Simulation summary

| formula | space group | case | theory | remark | average of the 4 shortest interatomic distances from the S site [angstrom] |
|---|---|---|---|---|---|
| monoclinic MnCdS2 | Cm, #8 | - | r²SCAN | - | 2.483 |
| orthorhombic SnAu2S3 | Imm2, #44 | keeping the Au2SnSe3 lattice | GGA-PBEsol | doubtful: the cells may differ in a second way, such as a distortion that only some of them made, so their differences needn't come from the stated change | 2.645 |
| monoclinic AuLiS2 | C2/c, #15 | - | GGA-PBE | - | 2.467 |
| monoclinic CuSbS2O8 | Pm, #6 | - | GGA-PBEsol | - | 1.498 |
| monoclinic ZnMnS2 | Cm, #8 | - | GGA-PBEsol | - | 2.333 |
| Hf4ZrS10 | C2/m | - | GGA-PBEsol | - | 2.673 |